First-principles data

When tetragonal ordered Sn$_{0.3}$Si$_{0.7}$ (No. 119) is calculated with MS0, the density of states within about 0.2 eV of the Fermi energy is 0.082 states/eV per atom.
When hexagonal Ti$_{3}$Rh$_{2}$CoAl$_{3}$ (No. 189) is calculated with PBEsol+SOC, the density of states within about 0.2 eV of the Fermi energy is 0.626 states/eV per atom, the largest local spin magnetic moment μ$_{spin}$ is 0.424 μ_B and the largest magnitude of the atomic orbital moment μ$_{L}$ is 0.008 μ_B.
We ran LAK on hexagonal MgAgZn (No. 187) and found that its density of states within about 0.2 eV of the Fermi energy is 0.278 states/eV per atom and its average band velocity magnitude at E$_{F}$ is 10.81 10⁵ m/s.
We ran DFT-HSE06 on trigonal Au$_{2}$CrO$_{2}$ (No. 164) ((0001) biaxial strain, ε = +0.5%) (remark: doubtful) and found that its density of states within about 0.2 eV of the Fermi energy is 0.239 states/eV per atom.
When orthorhombic Ta$_{3}$WSi$_{2}$ (No. 42) is calculated with DFT (LDA), the density of states within about 0.2 eV of the Fermi energy is 0.746 states/eV per atom.
We ran OFR2 on tetragonal TiRuNi$_{2}$ (No. 123) and found that its density of states within about 0.2 eV of the Fermi energy is 1.139 states/eV per atom and its average band velocity magnitude at E$_{F}$ is 2.427 10⁵ m/s.
We ran TM on PtB (Cmcm) and found that its density of states within about 0.2 eV of the Fermi energy is 0.317 states/eV per atom and its average band velocity magnitude at E$_{F}$ is 5.965 10⁵ m/s.
We ran DFT-PBEsol on cubic ZrCo$_{3}$B (No. 221) and found that its density of states within about 0.2 eV of the Fermi energy is 0.235 states/eV per atom, its Hill-averaged shear modulus G$_{H}$ is 107.3 GPa, its Hill-averaged Young's modulus is 278.6 GPa, its C$_{11}$ is 449.3 GPa, its C$_{12}$ is 121.1 GPa and its C$_{44}$ is 80.20 GPa.
When MgNiCuZn (F-43m) (at 7.5 GPa) is calculated with WC, the density of states within about 0.2 eV of the Fermi energy is 0.393 states/eV per atom and the average band velocity magnitude at E$_{F}$ is 8.159 10⁵ m/s.
When tetragonal RuNiCu (No. 99) (at the lattice parameters of CoNiCu) is calculated with DFT-HSE06, the density of states within about 0.2 eV of the Fermi energy is 0.707 states/eV per atom.
We ran DFT (LDA) on Li3Pb (Fm-3m) (at 3 GPa) and found that its density of states within about 0.2 eV of the Fermi energy is 0.282 states/eV per atom and its average band velocity magnitude at E$_{F}$ is 9.066 10⁵ m/s.
When tetragonal VNbRh$_{6}$ (No. 123) is calculated with optB86b-vdW, the density of states within about 0.2 eV of the Fermi energy is 0.571 states/eV per atom.
When TiSi2-type titanium digermanide ((001) biaxial strain, ε = +1%) is calculated with MS-PBEl, the density of states within about 0.2 eV of the Fermi energy is 0.350 states/eV per atom, the E(ε) − E(0) is 2.346 meV atom⁻¹ and the half-trace of the in-plane stress tensor (compression negative) is 2.575 GPa.
When trigonal Ti$_{3}$S$_{2}$Se$_{4}$ (No. 156) is calculated with rVV10, the density of states within about 0.2 eV of the Fermi energy is 0.305 states/eV per atom, the Hill-averaged shear modulus G$_{H}$ is 23.57 GPa, the Hill-averaged Young's modulus is 58.77 GPa, the C$_{11}$ is 114.3 GPa, the C$_{12}$ is 27.90 GPa and the C$_{13}$ is 15.14 GPa.
When orthorhombic YCu$_{3}$Ga$_{2}$ (No. 65) is calculated with SCAN, the density of states within about 0.2 eV of the Fermi energy is 0.332 states/eV per atom.
When tetragonal V$_{3}$Al (No. 123) is calculated with AM05, the density of states within about 0.2 eV of the Fermi energy is 0.729 states/eV per atom and the average band velocity magnitude at E$_{F}$ is 2.839 10⁵ m/s.
When tetragonal YPd$_{2}$Ge$_{2}$ (No. 139) (+1% strain applied along the [100] axis) is calculated with DFT-HSE06, the density of states within about 0.2 eV of the Fermi energy is 0.360 states/eV per atom, the E(ε) − E(0) is 0.648 meV atom⁻¹ and the σ (uniaxial, tension positive) is 1.323 GPa.
When trigonal ordered Ta$_{0.5}$Nb$_{1.5}$CP (No. 156) is calculated with DFT (LDA), the density of states within about 0.2 eV of the Fermi energy is 0.332 states/eV per atom.
When hexagonal BaPd$_{2}$Al$_{3}$ (No. 191) (at the lattice parameters of BaCu$_{2}$Al$_{3}$) is calculated with DFT-PBEsol, the density of states within about 0.2 eV of the Fermi energy is 0.677 states/eV per atom, the free-carrier plasma energy averaged over all directions is 5.465 eV, the free-carrier plasma energy in the ab plane is 4.937 eV, the unscreened plasma frequency along c is 6.392 eV, the ⟨ρλ⟩ (orientational average) is 10.38 10⁻¹⁶ Ω m² and the ρλ figure of merit for basal-plane transport is 11.58 10⁻¹⁶ Ω m².
When Nb2GeC MAX phase (P63/mmc) is calculated with optB88-vdW, the density of states within about 0.2 eV of the Fermi energy is 0.392 states/eV per atom.
We ran DFT-HSE06 on cubic La$_{6}$Al$_{2}$NO (No. 225) (remark: doubtful) and found that its density of states within about 0.2 eV of the Fermi energy is 0.358 states/eV per atom.
When V2PtS4Se2 (C2/m) is calculated with rVV10, the density of states within about 0.2 eV of the Fermi energy is 0.448 states/eV per atom, the spin polarization P close to the Fermi level is 35.59 % and the largest local spin magnetic moment μ$_{spin}$ is 1.034 μ_B.
When Ag2Sn (C2/c) is calculated with DFT-HSE06, the density of states within about 0.2 eV of the Fermi energy is 0.244 states/eV per atom.
When trigonal LaPtSb (No. 156) is calculated with rev-vdW-DF2, the density of states within about 0.2 eV of the Fermi energy is 0.411 states/eV per atom and the average band velocity magnitude at E$_{F}$ is 3.796 10⁵ m/s.
When rhombohedral SrGaB$_{2}$O$_{6}$ (No. 148) (+1% equibiaxial strain in (0001), other strain components zero) is calculated with MVS, the density of states within about 0.2 eV of the Fermi energy is 0.749 states/eV per atom.
We ran r2SCAN+SOC on monoclinic In$_{8}$SnPb (No. 12) (-2.4% equibiaxial strain in (010), other strain components zero) and found that its density of states within about 0.2 eV of the Fermi energy is 0.410 states/eV per atom.
When tetragonal BaTiSe$_{3}$ (barium titanium selenide) (No. 99) is calculated with DFT-HSE06, the density of states within about 0.2 eV of the Fermi energy is 0.042 states/eV per atom.
We ran DFT-PBEsol on tetragonal VAu (No. 129) (at the lattice parameters of TiAu) and found that its density of states within about 0.2 eV of the Fermi energy is 1.070 states/eV per atom, its average band velocity magnitude at E$_{F}$ is 2.452 10⁵ m/s, its spin polarization P close to the Fermi level is 14.08 % and its largest local spin magnetic moment μ$_{spin}$ is 0.572 μ_B.
We ran HISS+SOC on orthorhombic SrAuZn (No. 74) and found that its density of states within about 0.2 eV of the Fermi energy is 0.470 states/eV per atom.
We ran AM05 on hexagonal Ru$_{3}$Rh (No. 194) and found that its density of states within about 0.2 eV of the Fermi energy is 0.878 states/eV per atom.
We ran r2SCAN+D3(BJ) on monoclinic TaCdI$_{4}$ (No. 12) and found that its density of states within about 0.2 eV of the Fermi energy is 0.626 states/eV per atom.
We ran DFT-r2SCAN on orthorhombic MoP$_{2}$ (molybdenum diphosphide) (No. 36) ((100) biaxial strain, ε = +1%) and found that its density of states within about 0.2 eV of the Fermi energy is 0.155 states/eV per atom, its E(ε) − E(0) is 3.683 meV atom⁻¹ and its half-trace of the in-plane stress tensor (compression negative) is 3.935 GPa.